{"compound": "the gas-phase reaction PCl2(NEt2) → PCl2 + NEt2", "method": "a collision-limit estimate on ωB97M(2)//PBE0-D3(BJ)", "remark": "not checked against measurements", "upper limit of log10 k∞ (k∞ in s⁻¹) at 200 °C": -14.5, "upper limit of log10 k∞ (k∞ in s⁻¹) at 300 °C": -8.6, "upper limit of log10 k∞ (k∞ in s⁻¹) at 400 °C": -4.4}
{"compound": "water-induced Si-C bond scission in the SiF3-CH(SiH3)2 cluster model of SiC or SiCO in aqueous solution", "system": "+3 explicit H2O, pure H2O, associative", "method": "r2SCAN-D4/SMD//B3LYP-D4", "remark": "this method missed its lab check", "Gibbs free energy barrier at 25 °C (largest rise from the reactants or any preceding minimum) [kJ/mol]": 127.5, "per-bond log10 TST rate (rate in s⁻¹) in water alone at T = 25 °C": -9.5}
{"compound": "fluorite CoSi2(110) with a flat, clean surface", "system": "1×1 surface unit cell", "method": "r2SCAN + Boltzmann transport", "remark": "this method missed its lab check on pure metals; the bare face reconstructs in a wider cell", "diffuse scattering fraction 1 - p (0 for specular scattering)": 0.257, "current-direction-averaged slope of film resistivity versus inverse thickness per surface, thick-film limit [μΩ cm nm]": 4.46, "one surface's contribution to (ρ − ρ0)d in a thick film with current along [1-10] [μΩ cm nm]": 0.98, "one surface's contribution to (ρ − ρ0)d in a thick film with current along [001] [μΩ cm nm]": 7.92, "pre-relaxation diffuseness 1 - p of electron scattering (0 if perfectly specular)": 0.234, "thickness-normalized surface resistivity contribution, Δρ·t per surface, thick film, hypothetical perfectly diffuse surface [μΩ cm nm]": 17.34}
{"compound": "Σ5 (001) twist grain boundary in fcc Cu", "method": "r2SCAN", "remark": "this method missed its lab check", "excess energy of the grain boundary per unit area [J/m2]": 0.824, "excess volume divided by interface area, δV [Å]": 0.30}
{"compound": "gaseous IrCl3(NH2)", "system": "name: amidotrichloroiridium", "method": "PBE0-D3(BJ)//ωB97X-D3(BJ)", "Eel(quartet) − Eel(doublet) [eV]": 0.09}
{"compound": "α-Ge", "system": "interstitial Li (Li(i)), defect charge +1, carrier-phonon scattering not included", "method": "HSE06 (partly with r2SCAN force constants) + T-matrix and Boltzmann transport", "remark": "the same calculation in r2SCAN missed its lab check on dopants that give free carriers", "critical defect density nc for a 10% loss of lattice thermal conductivity (LTC) at room temperature [per cm³]": 9.7e+19}
{"compound": "the reaction Mo(PhEt)2* → Mo(PhEt)* + PhEt* on Mo(110) precovered with 4.6 H per nm²", "system": "1.75 nm² cell, PhEt: ethylbenzene", "method": "harmonic transition-state theory on optB88-vdW//rev-vdW-DF2", "remark": "the same calculation in rev-vdW-DF2 missed its lab check on clean surfaces' barriers; the path may rise further; only an estimate, as no saddle converged; may be too fast, as any rise to the separated fragments isn't counted", "log10(k1/s⁻¹), forward step, T = 200 °C": 0.6, "log10(k1/s⁻¹), forward step, T = 300 °C": 2.6, "log10(k1/s⁻¹), forward step, T = 400 °C": 3.9}
{"compound": "Cl-terminated m-HfO2(-111) (9.2 Cl nm⁻²)", "system": "reaction HfH4* → Hf vacancy + HfH4(g) at a top Hf atom (originally bonded to 4 O and 3 Cl), cell area 1.31 nm²", "method": "rev-vdW-DF2//r2SCAN+rVV10", "remark": "not checked against measurements; includes the strain of a crowded layer; may include a rearrangement of the surface", "desorption energy (E_des) of the etch product [eV]": 5.66}
{"compound": "α-cristobalite SiO2(101) with 4.9 single silanols per nm²", "system": "Ru atom (in a molecule with no bond to the surface; bonded to 10 C) of intact adsorbed RuCp2, coverage 0.61 per nm²", "method": "r2SCAN on r2SCAN+rVV10 geometries", "ground-state q_Bader(Ru) [e]": 0.56, "final-state partial charge on Ru from Bader analysis, including the charge of the core hole [e]": 0.35, "adsorbate's uptake of Bader electrons in response to core ionisation (overstates the charge transfer)": 0.06}
{"compound": "Si0.5Ge0.5(100)-(2×1) with the dangling bond of every dimer atom saturated by one H", "system": "surface Si atom (bonded to 2 Si and Ge, and to O of the adsorbate; 1.0 Å below the adsorbate-free surface's top heavy atom) beside reacted MoO2Cl2 (split into Cl2HMoO (with H from the slab, on Ge) and O (on Si)), at a coverage of 0.82/nm²", "method": "HSE06 ΔSCF on r2SCAN+rVV10 geometries", "remark": "its lab check passed, but had no case like this; one random arrangement of the alloy; other products may be lower", "Si 2p3/2 binding energy (referenced to the vacuum level of the adsorbate-free surface, calibrated to one measured line) [eV]": 104.68, "Si 2p3/2 core-level shift with respect to the substrate line [eV]": 0.68}
{"compound": "amorphous oxide with a metal composition of In:Ga:Zn = 1:2:1", "system": "Ga atom (neighbours O at 1.84, 1.85 and 1.92 Å; H at 1.58 Å; nearest metal Zn at 3.00 Å; 1.58 Å from the defect) at interstitial H (charge -1; as H on metal; nearest metals Ga at 1.6 Å, Zn at 2.1 Å, Ga at 2.7 Å, Ga at 3.1 Å and Ga at 3.2 Å)", "method": "r2SCAN", "remark": "not checked against measurements; a learned potential made the glass; usually not the lowest form at this charge; includes a lasting rearrangement of the glass; without the cell's charged background, about 0.2 eV higher per unit of positive charge; with the core hole its sign may differ", "initial-state Ga 1s core-level shift (CLS) from the mean Ga binding energy in the defect-free film [eV]": -0.42, "initial-state chemical shift of the Ga 1s XPS binding energy from the same atom's defect-free value [eV]": -0.39}
{"compound": "water-induced splitting of the Si–N linkage of Si(NH2)2(OH)-N(SiH3)2 (a molecular model of silicon nitride) in aqueous media", "system": "+3 explicit H2O, pure H2O, associative", "method": "r2SCAN-D4/SMD//B3LYP-D4", "remark": "this method missed its lab check; the change with temperature is unreliable; probably overstates the barrier, as another protonated group would leave first; ωB97M-V's Si-N barriers are far below those from measured etch rates", "per-bond log10 TST rate (rate in s⁻¹) in water alone at T = 80 °C": 2.5, "per-bond log10 TST rate (rate in s⁻¹) in water alone at T = 160 °C": 4.1}
{"compound": "stack of two antiparallel PtSe2 monolayers slipping from the AbC AcB to the AbC BaC stacking sequence", "system": "atomic planes listed from the bottom, A/B/C for anions and a/b/c for cations", "method": "rev-vdW-DF2", "remark": "not checked against measurements; sensitive to the choice of valence shells", "interlayer binding energy Eb [meV/Å²]": 22.10, "sliding energy barrier [meV per unit cell]": 30.43, "energy barrier per unit area for interlayer sliding [meV/Å²]": 2.549, "theoretical shear strength for interlayer slip [MPa]": 605}
{"compound": "the reaction (MeCp)* → cyclo[C(CH2)CHCHCHCH]* + H* on Al/Sc-terminated Al3Sc(111)", "method": "rev-vdW-DF2", "remark": "this method missed its lab check", "forward activation barrier from the adsorbed reactant [eV]": 1.32}
{"compound": "one HF molecule on free-standing monolayer h-BN with a divacancy", "method": "rev-vdW-DF2 on r2SCAN+rVV10 geometries", "remark": "r2SCAN+rVV10 missed its lab check on the few such cases measured; bonds of the sheet break open; one such state, which may not be the lowest", "energy relative to the free gas (dissociated and chemisorbed) [eV]": -4.87}
{"compound": "dissociation of adsorbed CH4 into CH3* and H* on Al-terminated Al3Ta(110)", "method": "optB88-vdW//rev-vdW-DF2", "remark": "not checked against measurements", "energy of reaction with all species adsorbed separately [eV]": 0.49}
{"compound": "beta-Si3N4", "space_group": "P63/m", "system": "C on N's site next to C on Si's site, charge -1, on the N site with 3 Si at 1.73 to 1.74 Å, atom: C with 1 C at 1.37 Å and 2 Si at 1.81 Å, part of the defect", "method": "HSE06 ΔSCF on r2SCAN geometries", "remark": "such values missed their lab check", "ΔEB(C 1s) relative to C_Si (q = 0) [eV]": -7.46}
{"compound": "Si3Ge (P-4m2) at a substitutional Ga doping level of 1.5×10²¹/cm³ (4.17% of Si positions)", "system": "ordered alloy, periodic array of neutral dopants, site beside 2 Si and 2 Ge, at the undoped r2SCAN lattice, site symmetry mm2, no spin-orbit coupling", "method": "TASK on r2SCAN geometries", "remark": "the same calculation in HSE06 missed its lab check; another form is close in energy, and other methods may prefer it", "theoretical Δ(EC − EV) of the pristine host with the same density p of jellium-compensated holes [eV]": 0.034, "optical mass m_opt with the acceptors replaced by host atoms and jellium at the same hole count [mₑ]": 0.345, "unscreened plasma energy of the undoped host at the same hole concentration with a jellium background [eV]": 2.45}
{"compound": "monoclinic Ga2O3", "space_group": "C2/m", "system": "β-Ga2O3 prototype, lattice parameters b < c < a, monoclinic angle β = 104°, equal biaxial tensile strains in (010), σ⊥ = 0", "method": "HSE06 on r2SCAN geometries", "remark": "not checked against measurements; in r2SCAN an instability sets in before the peak", "ideal biaxial tensile strength (estimated at the r2SCAN strain of maximum stress) [GPa]": 21.9}
{"compound": "the gas-phase dissociation Sn(O)Me → SnMe + O", "method": "ωB97M-V//ωB97X-D3(BJ)", "remark": "not checked against measurements", "0 K bond dissociation energy [eV]": 3.61}
{"compound": "an interstitial O2 molecule in amorphous In-Ga-Zn oxide (In:Ga:Zn = 1:4:1)", "system": "charge -2, as a peroxide ion, with O bonded to Ga at 1.92 Å, In at 2.09 Å, and O bonded to Ga at 1.88 Å", "method": "r2SCAN", "remark": "a learned potential made the glass", "bond distance R_O–O [Å]": 1.456, "wavenumber of the highest harmonic normal mode of the defect in a frozen host [cm-1]": 950, "avg. Bader charge per atom of that O [e]": -0.71}
{"compound": "gaseous SnHF", "system": "name: fluorohydridotin", "method": "binary-encounter-Bethe (BEB) theory on Hartree-Fock orbitals with an ωB97M-V threshold", "peak total electron-impact ionisation cross-section [Å²]": 5.18}
{"compound": "amorphous oxide with a metal composition of In:Ga:Zn = 2:1:1", "system": "In atom (with a share of the trapped electrons; neighbours O at 2.14, 2.28 and 2.31 Å; nearest metal In at 3.00 Å; 2.92 Å from the defect) at an O vacancy holding one H (charge -1; as H on metal; the missing O was bonded to 4 In; nearest metals In at 1.9 Å, In at 2.4 Å, In at 2.7 Å, In at 2.9 Å and In at 3.5 Å)", "method": "LAK ΔSCF on r2SCAN geometries", "remark": "not checked against measurements; a learned potential made the glass; it may ionize in a larger cell; metals trap two of the electrons, and in HSE06 such forms are almost never as stable as charge +1; without the cell's charged background, about 0.2 eV higher per unit of positive charge", "In 3d chemical shift in binding energy, referenced to the average of all In sites in the defect-free film [eV]": -0.75}
{"compound": "the gas-phase reaction Hf(nPr)4 → Hf(nPr)3 + nPr", "method": "CCSD(T)//PBE0-D3(BJ)", "remark": "not checked against measurements", "bond dissociation enthalpy at 298 K [kJ/mol]": 324.7}